Simulation summary

Q: What does DFT (r2SCAN) give for the 13 O atoms (those within 4 Å of the defect) at an O vacancy (charge 0; the missing O was bonded to 2 In and 2 Zn; nearest metals Zn at 1.5 Å, Zn at 1.9 Å, In at 1.9 Å, In at 2.4 Å and Ga at 3.5 Å) in a-InGaZnO4 model prepared by cooling at 270 K/ps (remark: not checked against measurements; a learned potential made the glass)?
A: The mean initial-state O 1s binding-energy shift (relative to the same atoms without the defect) is 0.03 eV.